First-principles data

According to DFT-HSE06, Zn on Al's site next to Zn on Al's site in wurtzite AlN (space group P63mc) (charge -1, spin 1/2, about Cs symmetry, nucleus: Al with 4 N at 1.86 to 1.90 Å, 1.86 Å from the atom with the most spin, mean of 2 alike) has a ²⁷Al quadrupolar coupling constant of 2.96 MHz, an electric field gradient asymmetry parameter of 0.78, a Voronoi spin population of the atom of -0.001 electrons, a l = 0 projected spin population in the atom's PAW sphere of -0.003 electrons, a PAW-sphere p spin population of the atom of -0.004 electrons and an integrated d spin density inside the atomic PAW sphere of 0.003 electrons.